Simulation summary

Compound; Theory; Remark; Result
CH3CC adsorbed on Si-terminated t-MoSi2(112); rev-vdW-DF2; the surface itself rearranges; "d_min(C–Si), adsorbate C to surface Si 1.87 Å; d_min(C–Mo), adsorbate C to surface Mo 2.24 Å; longest C-C bond length in the adsorbate 1.51 Å; d(C–H) in the adsorbate 1.10 Å"
adsorbed CH3N(CH3)CH2CHN(CH3)CH3 on Si-terminated NiSi2(111); rev-vdW-DF2; -; "d_min(C–Si), adsorbate C to surface Si 2.02 Å; d_min(N–Si), adsorbate N to surface Si 2.07 Å; longest intra-adsorbate C-N bond length 1.51 Å; adsorbate C–C bond length 1.55 Å"
adsorbed CH2CN on Si-terminated CoSi2(111); rev-vdW-DF2; -; "d_min(C–Si), adsorbate C to surface Si 2.02 Å; d_min(C–Co), adsorbate C to surface Co 1.94 Å; d_min(N–Si), adsorbate N to surface Si 1.78 Å; d_min(N–Co), adsorbate N to surface Co 2.15 Å; d(C–H) in the adsorbate 1.10 Å; adsorbate C–C bond length 1.43 Å"
COH adsorbed on Ru/Si-terminated CsCl-type RuSi(110); rev-vdW-DF2; -; "d_min(C–Si), adsorbate C to surface Si 1.86 Å; d_min(C–Ru), adsorbate C to surface Ru 2.08 Å; d(C–O) in the adsorbate 1.35 Å; d(O–H) in the adsorbate 0.98 Å"
CH3N(CH3)CH2CH adsorbed on the (010) surface of NiSi with mixed Ni/Si termination (lattice parameters b < a < c); rev-vdW-DF2; -; "d_min(C–Si), adsorbate C to surface Si 1.96 Å; d_min(N–Ni), adsorbate N to surface Ni 2.09 Å; adsorbate C–C bond length 1.53 Å; longest intra-adsorbate C-N bond length 1.49 Å"
cyclo[CH(SiI3)CHCHCHCH] on Si-terminated PtSi(011) (axes b < a < c); rev-vdW-DF2; -; "d_min(C–Si), adsorbate C to surface Si 1.95 Å; longest intra-adsorbate I-Si bond length 2.47 Å; d(Si–C) in the adsorbate 1.89 Å; longest C-C bond length in the adsorbate 1.56 Å"
HCHO adsorbed on Si-terminated C54-TiSi2(111); rev-vdW-DF2; -; "d_min(C–Si), adsorbate C to surface Si 2.06 Å; d_min(C–Ti), adsorbate C to surface Ti 2.52 Å; d_min(O–Si), adsorbate O to surface Si 1.76 Å; d_min(O–Ti), adsorbate O to surface Ti 2.17 Å; d(C–H) in the adsorbate 1.10 Å; d(C–O) in the adsorbate 1.46 Å"
CHC(ads) on CoSi(100) with Co/Si termination; rev-vdW-DF2; -; "d_min(C–Si), adsorbate C to surface Si 1.83 Å; d_min(C–Co), adsorbate C to surface Co 1.96 Å; adsorbate C–C bond length 1.28 Å; d(C–H) in the adsorbate 1.08 Å"